First-principles data

B2CLaNi2(112) (I4/mmm, #139), non-spin-polarized by DFT-r2SCAN -> work function Φ 3.43 eV
Au-Hg-Cd compound AuHgCd2 (I4/mmm, #139), (211) slab by DFT-r2SCAN -> work function Φ 4.22 eV
NdNi2Si2 (neodymium nickel silicide) (I4/mmm, #139), (112) slab, non-spin-polarized by DFT-PBEsol -> work function Φ 4.12 eV
Pt7Al3O6 (P-3m1), (01-12) surface by DFT-r2SCAN -> work function Φ 5.43 eV
ScCu2Si2 (I4/mmm), (112) surface by DFT-r2SCAN -> work function Φ 4.63 eV
Y3NiRh2 (P-3m1), (12-32) surface, no spin by DFT-r2SCAN -> work function Φ 3.06 eV
DyTaN2 (Pnma), (014) surface by DFT-r2SCAN -> work function Φ 3.50 eV
MgTiB4 (magnesium titanium boride) (Pmmm, #47), (021) slab by DFT-r2SCAN -> work function Φ 4.04 eV
Sc-Zr compound Sc4Zr5 (R-3m, #166), (11-26) slab by DFT-r2SCAN -> work function Φ 3.16 eV
MgTi4O3 (R-3m), (01-15) surface by DFT-r2SCAN -> work function Φ 3.73 eV
Zr-Nb compound ZrNb8 (P-31m, #162), (11-20) slab by DFT-r2SCAN -> work function Φ 4.14 eV
N4OTi4(001) (I4/m, #87) by DFT-r2SCAN -> work function Φ 3.50 eV